First-principles data

MoRuN2 [P-3m1] / r²SCAN (remark: doubtful: it includes the strain energy of another functional's geometry) / relative energy vs. Cmc21 ordering 36.23 meV/atom
Sc2In2GaN5 [R3m], +0.75% biaxial strain in the (0001) plane / DFT-LDA (remark: doubtful) / directionally averaged hole effective mass (harmonic mean) 0.683 m_0
ZrSn3C4 [P-43m], +1.5% uniaxial strain along [001] / GGA-PBEsol / electron effective mass 0.39 m_0
Hf3ZrNb2N6 [P3m1], -3% biaxial strain in the (0001) plane, other dimensions held / DFT-LDA / density of states within about 0.4 eV of the Fermi energy 0.312 states/eV per atom